DFT results

rev-vdW-DF2 predicts that the band of the Si-O stretch of O bonded to three Hf and Si (mixed with the Hf-O stretch of O bonded to Hf and Si; one mode per cell) at the reacting site after the step O-H* + Si(nPr)Cl3 → O-Si(nPr)Cl2* + HCl on hydroxylated monoclinic HfO2(-111), with 2.3 terminal OH and 2.3 bridging OH per nm² (1.3 nm² cell) (remark: the product may have lower forms) has a mean bond distance of the stretching bonds of 1.818 Å.
r²SCAN predicts that the Nb_Zr–Mg_Zr center in m-ZrO2 (charge state -1) (remark: such values missed their lab check, which had only other elements) has an initial-state Zr 3d core-level shift ΔE_B with respect to the perfect crystal for the atom at 2.7 Å from the defect centre of -0.18 eV and an initial-state Zr 3d core-level shift ΔE_B with respect to the perfect crystal for the atom at 4.3 Å from the defect centre of -0.31 eV.
PBEsol on HSE06 geometries predicts that Si on B's site next to Si on B's site in BN (F-43m) (charge +1, spin 1/2, about C2v symmetry, nucleus: N with 4 B at 1.57 to 1.58 Å, 2.93 Å from the atom with the most spin) has a ¹⁴N isotropic hyperfine coupling constant of 8.45 MHz, a ¹⁴N anisotropic hyperfine constant b (A∥ = a + 2b) of 0.66 MHz, a C_Q(¹⁴N) of 0.41 MHz and a net spin within the atom's Voronoi cell of 0.017 electrons.
RPBE//r2SCAN+rVV10 predicts that the reaction H* + H* → H2(g) (recombinative desorption) at two neighbouring top atoms (Ga-H and Ga-H) on Al0.5Ga0.5N(0001) covered with H (3/4-monolayer H on the top-layer atoms, 1.02 nm² in-plane cell) (remark: not checked against measurements; one random arrangement of the alloy) has a reaction energy ΔE with the products at infinite separation of 1.94 eV, a reaction energy to the bound products, pre-desorption of 1.87 eV and a desorption energy E_des of the gaseous product of 0.07 eV.
RPBE//r2SCAN+rVV10 predicts that the ligand transfer F* + GeCl4 → Cl* + GeFCl3, which hands Cl to a top Al atom (originally bonded to 2 O and 2 F) on fluorinated α-Al2O3 (0001) surface with an F coverage of 10.2 nm⁻² (surface unit cell of 1.37 nm²) (remark: r2SCAN+rVV10 missed its lab check on barriers; a more strongly bound state lies off this path; the starting site has a lower form) has an E_a,overall (largest rise from any state to a later one, incl. desorption) of 0.99 eV.
LC-ωPBE-D3(BJ)/SMD//B3LYP-D4 predicts that the aqueous cleavage of the Si-O bond of Si(OH)2F-OSiH3 (a cluster model of SiO2) by water (1 further explicit water, in pure water, associative path) (remark: this method missed its lab check) has a maximum Gibbs energy rise from the reactants or any minimum to a later transition state at 25 °C of 80.1 kJ mol⁻¹ and a log10 of the per-bond transition state theory rate in s⁻¹ at 25 °C in pure H2O of -1.2.
rev-vdW-DF2 gives the band of the rock of CH3 bonded to N (the highest in wavenumber of 3 such; 3 modes per cell) at the reacting site after the step N-H* + Hf(NMe2)4 → N-Hf(NMe2)3* + HNMe2 on β-phase Si3N4 (10-10) surface with areal densities of 4.5 NH2/nm² and 4.5 NH/nm² (1.3 nm² supercell) (remark: such values missed their lab check in r2SCAN+rVV10; the product may have lower forms) a harmonic freq. (intensity-weighted avg.) of 1230 cm⁻¹.
HISS predicts that interstitial H near the interface of HfO2/SiO2 on Si(110) (1.2 Å into the Si from interface 1, the upper (110) face of Si against SiO2, bonded to 1 O at charge +1, bonded to 1 Si at charge -1) (remark: one site in one model; its depth differs with its charge; the same calculation in HSE06 missed its lab check) has a spacing of the (q/q−1) and (q+1/q) charge transition levels, U_eff = ε(q/q−1) − ε(q+1/q), at q = 0 of 0.15 eV.
r2SCAN+rVV10 gives an adsorbed Zn monomer on TiN(111) precovered with one monolayer of O in the positions of the next N atoms (remark: this method missed its lab check on metal adatoms; an idealized termination) an adsorption energy relative to the free atom (negative = bound) of -0.158 eV.
r2SCAN-D4//ωB97X-D3(BJ) predicts that the gas-phase oxygen transfer Rh(hfac)(CO) + N2O → RhO(hfac)(CO) + N2 (hfac: hexafluoroacetylacetonate) (remark: the same calculation in ωB97M-V missed its lab check on activation energies; a far lower saddle may exist) has a ΔH‡ (298 K, singlet path, vs. separated reactants) of 23.3 kJ mol⁻¹.
r2SCAN+rVV10 predicts that Ta(NtBu)(NEt2)3 adsorbed on Ge(100)-(2×1), with one OH and one H on each dimer, and every OH on the same side of the row (coverage 0.39 per nm², intact) (remark: at best metastable, as a reacted form is lower in r2SCAN+rVV10) has a surface deformation energy of 0.21 eV, a distortion energy of the adsorbate, E_dist,ads of 0.10 eV, an interaction energy of the deformed adsorbate and surface of -1.42 eV and a dispersion component of the adsorption energy from the nonlocal correlation functional of -0.80 eV.
rev-vdW-DF2 gives an ordered monolayer of the thiol C4H10S (R-SH → RS* + H*, R = butyl, H* on a surface anion) on clean RuO2(110) (areal density 5.1 nm⁻², 2-molecule supercell) (remark: this kind of calculation missed its lab check; r2SCAN+rVV10's magnetism here may be an artefact; without spin, though the layer may be magnetic) a monolayer height, measured from the uncoated surface's highest atom to the molecules' highest atom with H omitted of 6.1 Å.
HSE06 predicts that missing O atom near the interface of a Si4O5N2 film on Si(001) (at a depth of 4.8 Å in amorphous Si4O5N2 from interface 2, 2-fold coordinated by Si) (remark: one site in one model; the carrier is trapped on other atoms nearby; its rebonding leaves an atom further out short of a bond; this method missed its lab check) has a Fermi contact coupling of 29Si at the atom carrying the most spin, charge state +1 of -357.8 MHz.
RPBE predicts that Ni at the Σ19 (331)[1-10] symmetric tilt grain boundary in fcc Cu (one solute atom per 1.11 nm²) (remark: the same calculation in r2SCAN missed its lab check) has an impurity segregation energy from substitutional solution in bulk copper, energetically most favourable site (negative if bound) of -0.04 eV.
harmonic transition-state theory on optB88-vdW//rev-vdW-DF2 predicts that CH3CNC(CH)CH2* → CH2C(CH)N* + CH3C* on the Al/Cu-terminated θ-CuAl2(101) surface (remark: the same calculation in rev-vdW-DF2 missed its lab check on barriers; the surface itself rearranges) has a decadic logarithm of the forward rate coefficient in s⁻¹ at 200 °C of 3.6, a decadic logarithm of the forward rate coefficient in s⁻¹ at 300 °C of 5.1 and a decadic logarithm of the forward rate coefficient in s⁻¹ at 400 °C of 6.2.
BEEF-vdW on rev-vdW-DF2 geometries predicts that an ordered monolayer of the alkyne C8H6 (Si-H* + R-C≡CH → Si-CH=CHR*, R = phenyl) on H-terminated Si(110) (one H per surface Si atom) (remark: this kind of calculation missed its lab check) has a coverage Γ with the lowest energy per adsorbed molecule (3.19 or 4.79) of 3.19 molecules/nm².